Simulation summary

wurtzite InN [P63mc, hexagonal], strained +3.38% in shear between [1-100] and [11-20] / r²SCAN / average nearest-neighbor distance: 2.159 Å / d_min(In–first shell): 2.159 Å / maximum first-shell bond length around indium: 2.171 Å
Y6Ir4AgAu [I4/mmm, tetragonal], lattice fixed to that of Y6Cu4AgAu / GGA-PBEsol / average nearest-neighbor distance: 2.967 Å / ⟨d⟩ from the Ir site to its 14 NNs: 3.177 Å
CsAuMnTe2 [Cmme, orthorhombic], spiral order, spins rotating in 120° steps / GGA-PBEsol / average nearest-neighbor distance: 2.874 Å
PbZn3Se2Te2 [Pmm2, orthorhombic], lattice fixed to that of CdZn3Se2Te2 / GGA-PBEsol / average nearest-neighbor distance: 2.520 Å / ⟨d⟩ from the Pb site to its 4 NNs: 2.923 Å
Cr3Co [Pm-3n, cubic], lattice fixed to that of Cr3Pd / r²SCAN / average nearest-neighbor distance: 2.374 Å / ⟨d⟩ from the Co site to its 12 NNs: 2.578 Å
Ge2S3Te, 2D sheet, biaxial strain ε∥ = -1.6% / r²SCAN / average nearest-neighbor distance: 2.442 Å / out-of-plane distance between the outermost atoms: 3.859 Å / d_min(Te–first shell): 2.742 Å / maximum first-shell bond length around tellurium: 2.826 Å
CrBiSe2 [R-3m, rhombohedral], lattice fixed to that of CrBiS2 / r²SCAN / average nearest-neighbor distance: 2.511 Å / ⟨d⟩ from the Se site to its 3 NNs: 2.433 Å
Ba3GeSe4 [P4/mmm, tetragonal], lattice fixed to that of Ba3GeS4 / HSE / average nearest-neighbor distance: 2.982 Å / ⟨d⟩ from the Se site to its 6 NNs: 3.111 Å
UAl2 [Fd-3m], +3% uniaxial strain along [001], other dimensions held / GGA-PBEsol / average nearest-neighbor distance: 2.849 Å / d_min(Al–first shell): 2.691 Å / maximum first-shell bond length around aluminum: 2.731 Å
BaNiSi [P213, cubic], lattice fixed to that of BaPdSi / r²SCAN / average nearest-neighbor distance: 2.568 Å / ⟨d⟩ from the Ni site to its 3 NNs: 2.390 Å
In2GaAlN4 [Imm2, orthorhombic], +2% equibiaxial strain in (001), other strain components zero / HSE / average nearest-neighbor distance: 1.986 Å / d_min(Al–first shell): 1.941 Å / maximum first-shell bond length around aluminum: 1.958 Å
Ag2MnGeS4 [I-4], spins up-up-down / GGA-PBEsol / average nearest-neighbor distance: 2.321 Å